DFT results

| crystal | theory | remark | result |
|---|---|---|---|
| R-3c Ti2O3(0001) on P-3m1 SnSe2(0001) | r2SCAN+rVV10 with HSE06 band edges | this method failed a lab check: a barrier's change between two metals on one substrate | electron barrier height 0.18 eV; hole barrier height 1.09 eV |
| body-centered cubic Li (110) on top of monoclinic ZrO₂ (110) | r2SCAN+rVV10 with HSE06 band edges | this method failed a lab check: a barrier's change between two metals on one substrate | electron barrier height 0.39 eV; hole barrier height 4.81 eV |
| amorphous P2O5 on monolayer WSe2 | r2SCAN with hybrid band edges | a learned potential made the glass; this method failed its lab check | conduction band offset (CBO, P₂O₅ relative to WSe₂) 1.637 eV; valence band offset (VBO, hole barrier) 5.508 eV |
| Ca2N on ZnO(0001) | r2SCAN with HSE06 band edges | this method failed its lab check | electron barrier height -0.38 eV; hole barrier height 2.88 eV |
| hexagonal ZrNi₃ (10-11) on top of cubic BaSe (100) | r2SCAN+rVV10 with HSE06 band edges | this method failed a lab check: a barrier's change between two metals on one substrate | electron barrier height 0.49 eV; hole barrier height 2.18 eV |
| ErH₂ contact on GaN (10-10) | r2SCAN with HSE06 band edges | this method failed its lab check; 4f levels left out | electron barrier height 0.79 eV; hole barrier height 2.36 eV |
| Ti₂Cu₃ contact on Si (110) | r2SCAN with HSE06 band edges | this method failed its lab check | electron barrier height 0.34 eV; hole barrier height 0.77 eV |
| P4/mmm TiAl(101) on R-3m YOF(0001) | r2SCAN+rVV10 with HSE06 band edges | this method failed a lab check: a barrier's change between two metals on one substrate | electron barrier height 2.04 eV; hole barrier height 4.62 eV |